First-principles data

amorphous HfO2 with a surface OH density of 6.7 nm⁻², surface O atom (bonded to H and Hf, and to Si of the adsorbate; 0.1 Å below the adsorbate-free surface's top heavy atom; one of 2 alike) beside intact adsorbed SiCl4, coverage 0.84 per nm² | r2SCAN+rVV10 (remark: one small patch, and a learned potential made the glass; at best metastable, as a reacted form is lower) | bond length O-H: 0.97 Å | bond length O-Hf: 2.19 Å | bond length O-Si (to the adsorbate): 1.81 Å
dried a-SiO2 slab with a free OH coverage of 1.4 nm⁻² and strained Si exposed at the surface, O atom (bonded to H and C, and to Si of the surface) of intact adsorbed iPrOH, coverage 0.69 per nm² | r2SCAN+rVV10 (remark: one small patch, and a learned potential made the glass; the surface is metastable, as it has a lower form; at best metastable, as a reacted form is lower) | bond length O-H: 0.97 Å | bond length O-C: 1.50 Å | bond length O-Si (to the surface): 1.82 Å | height above the adsorbate-free surface's top heavy atom: 0.2 Å
p(2×2) asymmetric-dimer reconstruction of clean Si(100), O atom (bonded to H and O) of intact adsorbed H2O2, coverage 0.85 per nm² | r2SCAN+rVV10 (remark: at best metastable, as a reacted form is lower) | bond length O-H: 1.00 Å | bond length O-O: 1.46 Å | height above the adsorbate-free surface's top heavy atom: 2.3 Å
4H-SiC(0001), with one OH on each top Si atom, surface O atom (bonded to H and Si, and to Al of the adsorbate; donating an H bond to O; 0.1 Å above the adsorbate-free surface's top heavy atom) beside intact adsorbed AlMe2Cl, coverage 1.02 per nm² | r2SCAN+rVV10 (remark: an idealized termination) | bond length O-H: 1.01 Å | bond length O-Si: 1.72 Å | bond length O-Al (to the adsorbate): 2.00 Å | hydrogen-bond length from H to its acceptor (donated to O): 1.70 Å
amorphous Al2O3 with a surface OH density of 7.2 nm⁻², surface O atom (bonded to H and Al, and to Mg of the adsorbate; 0.2 Å below the adsorbate-free surface's top heavy atom) beside intact adsorbed MgCp2, coverage 0.90 per nm² | r2SCAN+rVV10 (remark: one small patch, and a learned potential made the glass; the surface is metastable, as it has a lower form; partly dissociated, with a bond stretched by over 18%; a bond of the surface opens) | bond length O-H: 0.96 Å | bond length O-Al: 1.74 Å | bond length O-Mg (to the adsorbate): 2.03 Å
pristine tungsten (110) substrate, O atom (bonded to H and C, and to W of the surface) of intact adsorbed HCOOH, coverage 0.88 per nm² | r2SCAN+rVV10 | bond length O-H: 0.97 Å | bond length O-C: 1.46 Å | bond length O-W (to the surface): 2.22 Å | height above the adsorbate-free surface's top heavy atom: 2.2 Å
amorphous InGaZnO4 with 6.9 OH per nm², surface O atom (bonded to H and In, and to Ga of the adsorbate; donating an H bond to O; 0.1 Å above the adsorbate-free surface's top heavy atom) beside reacted GaCl3 (split into Cl2Ga (on O) and Cl (on Zn)), coverage 0.86 per nm² | r2SCAN+rVV10 (remark: one small patch, and a learned potential made the glass; the surface is metastable, as it has a lower form; other products may be lower) | bond length O-H: 0.97 Å | bond length O-In: 2.18 Å | bond length O-Ga (to the adsorbate): 1.87 Å | hydrogen-bond length from H to its acceptor (donated to O): 2.20 Å
pristine CoSi2(111) terminated by a complete Si–Co–Si triple layer, O atom (bonded to H and C) of intact adsorbed acetic acid, coverage 0.91 per nm² | r2SCAN+rVV10 (remark: at best metastable, as a reacted form is lower) | bond length O-H: 1.03 Å | bond length O-C: 1.28 Å | height above the adsorbate-free surface's top heavy atom: 2.6 Å